DFT results

ScRu6P4 (P-6m2), r2SCAN structure
functional: DFT-PBEsol
ballistic conductance per unit area across the (0001) plane: 0.596 ×10¹⁵ S/m²
ballistic conductance per unit area across the (10-10) plane: 0.247 ×10¹⁵ S/m²
ballistic conductance per unit area across the (11-20) plane: 0.247 ×10¹⁵ S/m²
ballistic conductance per unit area across the (10-11) plane: 0.520 ×10¹⁵ S/m²

Ni2CuSb (Fm-3m), r2SCAN structure
functional: DFT-PBEsol
remark: the lattice has imaginary phonons at 295 K in one or more functionals
ballistic conductance per unit area across the (001) plane: 0.997 ×10¹⁵ S/m²
ballistic conductance per unit area across the (110) plane: 0.971 ×10¹⁵ S/m²
ballistic conductance per unit area across the (111) plane: 0.980 ×10¹⁵ S/m²

L21 LuAu2In, r2SCAN structure
functional: hybrid DFT (HSE06)
ballistic conductance per unit area across the (001) plane: 0.622 ×10¹⁵ S/m²
ballistic conductance per unit area across the (110) plane: 0.629 ×10¹⁵ S/m²
ballistic conductance per unit area across the (111) plane: 0.670 ×10¹⁵ S/m²

Nb5Ge3B (P63/mcm), r2SCAN structure
functional: LAK
ballistic conductance per unit area across the (0001) plane: 0.542 ×10¹⁵ S/m²
ballistic conductance per unit area across the (10-10) plane: 0.431 ×10¹⁵ S/m²
ballistic conductance per unit area across the (11-20) plane: 0.434 ×10¹⁵ S/m²
ballistic conductance per unit area across the (10-11) plane: 0.490 ×10¹⁵ S/m²

CaPd5 (P6/mmm), r2SCAN structure
functional: DFT (r2SCAN)
ballistic conductance per unit area across the (0001) plane: 0.902 ×10¹⁵ S/m²
ballistic conductance per unit area across the (10-10) plane: 0.616 ×10¹⁵ S/m²
ballistic conductance per unit area across the (11-20) plane: 0.631 ×10¹⁵ S/m²
ballistic conductance per unit area across the (10-11) plane: 0.866 ×10¹⁵ S/m²

B2 ScRh (Pm-3m), r2SCAN structure
functional: hybrid DFT (HSE06)
ballistic conductance per unit area across the (001) plane: 0.368 ×10¹⁵ S/m²
ballistic conductance per unit area across the (110) plane: 0.368 ×10¹⁵ S/m²
ballistic conductance per unit area across the (111) plane: 0.365 ×10¹⁵ S/m²

B19 WIr (Pmma), r2SCAN structure, axes b < a < c
functional: DFT (r2SCAN)
ballistic conductance per unit area across the (001) plane: 0.793 ×10¹⁵ S/m²
ballistic conductance per unit area across the (100) plane: 1.01 ×10¹⁵ S/m²
ballistic conductance per unit area across the (010) plane: 1.00 ×10¹⁵ S/m²
ballistic conductance per unit area across the (110) plane: 1.06 ×10¹⁵ S/m²
ballistic conductance per unit area across the (101) plane: 0.957 ×10¹⁵ S/m²
ballistic conductance per unit area across the (011) plane: 0.992 ×10¹⁵ S/m²

Ti3Pt5 (Ibam), r2SCAN structure, axes a < c < b
functional: r2SCAN + spin-orbit coupling
ballistic conductance per unit area across the (111) plane: 0.332 ×10¹⁵ S/m²

YPtSn (Pnma), r2SCAN structure, axes b < a < c
functional: hybrid DFT (HSE06)
ballistic conductance per unit area across the (001) plane: 0.321 ×10¹⁵ S/m²
ballistic conductance per unit area across the (100) plane: 0.345 ×10¹⁵ S/m²
ballistic conductance per unit area across the (010) plane: 0.509 ×10¹⁵ S/m²
ballistic conductance per unit area across the (110) plane: 0.461 ×10¹⁵ S/m²
ballistic conductance per unit area across the (101) plane: 0.337 ×10¹⁵ S/m²
ballistic conductance per unit area across the (011) plane: 0.479 ×10¹⁵ S/m²

MoNi3 (Pmmn), r2SCAN structure, axes a < c < b
functional: DFT-PBEsol
ballistic conductance per unit area across the (111) plane: 0.695 ×10¹⁵ S/m²

ZrMoGe (Pnma), r2SCAN structure, axes b < a < c
functional: DFT-PBEsol
ballistic conductance per unit area across the (111) plane: 0.331 ×10¹⁵ S/m²

alpha-ZrSi (Pnma), r2SCAN structure, axes b < c < a
functional: hybrid DFT (HSE06)
ballistic conductance per unit area across the (111) plane: 0.231 ×10¹⁵ S/m²